PBEsol on HSE06 geometries predicts that interstitial copper complexed with a nitrogen dopant on an oxygen site (Cu(i)–N(O)) in α-quartz silica (charge +2, spin 1, about C1 symmetry, nucleus: O with 2 Si at 1.66 to 1.67 Å and 1 Cu at 2.21 Å, 3.33 Å from the atom with the most spin) has a ¹⁷O A_iso of -15.0 MHz, an anisotropic ¹⁷O hyperfine coupling constant b (A∥ = a + 2b) of -6.15 MHz, an e²qQ/h for ¹⁷O of 4.79 MHz and a N↑ − N↓ in the atom's Voronoi cell of 0.070 electrons. r2SCAN meta-GGA gives an O vacancy next to 2 substitutional N on 2 neighboring O sites, near the interface of amorphous HfO2 on amorphous In2O3 (5.4 Å from interface 1 on the amorphous HfO2 side) (remark: one site in one model; one charge is only metastable; a nearby site is lower; a lower state of another sort isn't counted; includes a wider rearrangement of the stack; the same calculation in HSE06 missed its lab check) a (+2/+1) charge transition level above the a-In2O3 VBM of 3.24 eV and a (+2/0) charge transition level above the a-In2O3 VBM of 1.98 eV. HSE06 on r2SCAN geometries predicts that an O atom (bonded to 1 In, 1 Ga and 2 Zn; 2.76 Å from the defect) at an O vacancy (charge 0; the missing O was bonded to 1 In, 1 Ga and 2 Zn; nearest metals In at 1.7 Å, Zn at 1.9 Å, Zn at 2.1 Å, Ga at 2.6 Å and In at 3.3 Å) in amorphous form of InGaZnO4 (remark: such values missed their lab check; a learned potential made the glass) has a ¹⁷O QCC (C_Q) of -3.63 MHz. RPBE predicts that O interstitial at the asymmetric 64° (8 -9 1 12)/(3 2 -5 -18) grain boundary in hcp Ru (position 1 in the MLIP stability order of 159 sites (most stable = 1), coverage of 0.8 solute atoms per nm²) (remark: not checked against measurements) has an energy of segregation from the most favorable bulk Ru site (negative for exothermic segregation) of -2.61 eV. DD-PBE0 on HSE06 geometries gives a nitrogen dopant on an oxygen site complexed with a fluorine dopant on an oxygen site (N(O)–F(O)) in m-hafnium oxide (charge +1, spin 1/2, on the O site with 3 Hf at a mean 2.08 Å and the O site with 3 Hf at a mean 2.08 Å, about C1 symmetry, nucleus: F with 3 Hf at 2.17 to 2.28 Å and 1 O at 2.48 Å, part of the defect, 2.76 Å from the atom with the most spin) (remark: this charge is never the stable one) a Fermi contact hyperfine constant for ¹⁹F of 21.1 MHz, a ¹⁹F axial hyperfine parameter (A∥ − a_iso)/2 of 12.4 MHz and a N↑ − N↓ in the atom's Voronoi cell of 0.008 electrons. r2SCAN + transition-state theory predicts that H at an interstitial site in amorphous In-Ga-Zn oxide (In:Ga:Zn = 2:2:1 at. ratio) (168-atom model no. 4) (remark: a learned potential made the glass; the activation energy is too high, to judge by measurements) has an E_a(D) of the defect (q = +1, 100–400 °C) of 1.21 eV and a base-10 logarithm of the diffusivity prefactor D_0 in cm²/s in the +1 charge state, 100–400 °C of -2.5. r2SCAN+rVV10 gives the band of the bend of SiH bonded to Si (mixed with the bend of SiH bonded to three Si; one mode per cell) at the reacting site after the step SiH2CH3* → SiH* + CH4(g) (at two bonded surface atoms (Si-SiH2CH3 and Si-H)) on otherwise H-covered Si(110) (1.3 nm² cell) (remark: the product may have lower forms) a band composition (share of the assigned motion) of 56 %. rev-vdW-DF2 gives AlH2Cl on Cu(111) a nearest surface Cu distance from adsorbate Al of 2.45 Å, a nearest surface Cu distance from adsorbate H of 1.64 Å, a length of the Al–Cl bond in the adsorbed state of 2.10 Å and a length of the Al–H bond in the adsorbed state of 1.76 Å. r2SCAN+rVV10 gives polar orthorhombic ZrO2 with Sn substituting for 3.12% of the cations (fully relaxed (zero stress), one Zr31SnO64 SQS realization, single ferroelectric domain, Voigt axes 1 ∥ long lattice vector and 3 ∥ P counted from fluorite) (remark: not checked against measurements) a piezoelectric stress constant e33 of -1.83 C/m2, a piezoelectric stress constant e31 of -2.00 C/m2, a piezoelectric stress constant e32 of -2.01 C/m2, a piezoelectric stress constant e15 of -0.31 C/m2 and a piezoelectric stress constant e24 of 0.68 C/m2. r2SCAN+rVV10 gives polar orthorhombic (Pca21) ZrO2 with Zn on 9.38% of the cation sites and compensating vacancies on 4.69% of the O sites (stress-free, one quasi-random Zr29Zn3O61 cell, single domain, axis 1 the long one and 3 along the polarization as counted from fluorite) a frozen-ion piezoelectric stress coefficient e33 of 0.44 C/m2, an ionic contribution to the piezoelectric coefficient e33 of -1.41 C/m2 and an unrelaxed-ion elastic constant C33 of 399 GPa. ωB97M(2)//PBE0-D3(BJ) predicts that the gas-phase reaction PH2(OEt) → PH2 + OEt (remark: not checked against measurements) has a ΔH_diss(298 K) of the bond of 338.0 kJ/mol. r2SCAN+rVV10 gives antimony cluster (n = 2) on a bare TiN(100) substrate (lowest in energy among the flat-lying isomers) a min. d(Sb–Sb), intracluster of 2.69 Å, a nearest-neighbor distance to a surface N atom of 2.91 Å, a cluster net charge from Bader analysis of -0.75 e, a sum of the Hirshfeld spin moments of the cluster atoms of 0.0 μB and an adhesion energy of the cluster to the support, without cluster relaxation energy (positive = attractive) of 2.50 eV. harmonic transition-state theory on optB88-vdW//rev-vdW-DF2 predicts that the Ir(CH2CHCH2)2(CH2CCH2)* fragmentation step giving Ir(CH2CHCH2)2* + CH2CCH2* on an Ir(111) slab (remark: the same calculation in rev-vdW-DF2 missed its lab check on barriers; only an estimate, as no saddle converged; further bonds break past the saddle) has a log10(k_1/s⁻¹), forward step, T = 200 °C of 12.2, a log10(k_1/s⁻¹), forward step, T = 300 °C of 12.3, a log10(k_1/s⁻¹), forward step, T = 400 °C of 12.3 and a base-10 logarithm of the per-site reverse rate constant in s⁻¹ at 300 °C and unit coverages of 9.3. r2SCAN meta-GGA predicts that an O atom (bonded to 2 In and 2 Zn; 2.98 Å from the defect) at interstitial H (charge +1; as a hydroxyl; nearest metals Zn at 2.2 Å, Zn at 2.6 Å, In at 2.6 Å, In at 2.7 Å and In at 2.8 Å) in amorphous 4:2:3 indium-gallium-zinc oxide (remark: such values missed their lab check; a learned potential made the glass; the sign means little, as η is near 1) has a ¹⁷O QCC (C_Q) of -1.83 MHz and a quadrupole asymmetry parameter η of 0.96. transition-state theory on rev-vdW-DF2//r2SCAN+rVV10 predicts that the reaction [C6H5N]H* + Mo(NMe2)4 → [C6H5N]Mo(NMe2)3* + HNMe2 (Mo(NMe2)4 = tetrakis(dimethylamido)molybdenum) at a full inhibitor layer of aniline (bound by aniline → C6H6N* + ½ H2; 2.6 per nm²), less one molecule per cell, on pristine Mo(110) (1.54 nm² periodic slab, gas held at 10 Pa) (remark: not checked against measurements; an unconfirmed saddle; its electronic state is in doubt; with estimated vibrations) has a log10 of the site-normalized net reaction rate in s⁻¹ at 150 °C, with competing channels neglected of 1.6, a log10 of the site-normalized net reaction rate in s⁻¹ at 250 °C, with competing channels neglected of 0.3 and a log10 of the site-normalized net reaction rate in s⁻¹ at 350 °C, with competing channels neglected of -0.6. LAK ΔSCF on r2SCAN geometries predicts that an O atom (neighbours Ga at 1.81 Å (which has 4 O), In at 2.06 Å (5 O), In at 2.37 Å (6 O); 2.35 Å from the defect) at interstitial H (charge -1; as H on metal; nearest metals In at 1.8 Å, In at 2.0 Å, Ga at 2.8 Å, In at 3.0 Å and Ga at 3.1 Å) in amorphous In-Ga-O with In:Ga = 3:1 (remark: not checked against measurements; a learned potential made the glass; usually not the lowest form at this charge; without the cell's charged background, about 0.2 eV higher per unit of positive charge) has a ΔBE(O 1s) relative to the O mean in the defect-free film of -0.57 eV. optB88-vdW//rev-vdW-DF2 gives the MoSi2(10-11) surface reaction SiHCl* → SiCl* + H* (hexagonal crystal structure, Si-terminated slab) (remark: the same calculation in rev-vdW-DF2 missed its lab check; an earlier saddle may be higher; no saddle was found on the path) a peak energy of the proposed reaction pathway with respect to the adsorbed reactant of 0.20 eV.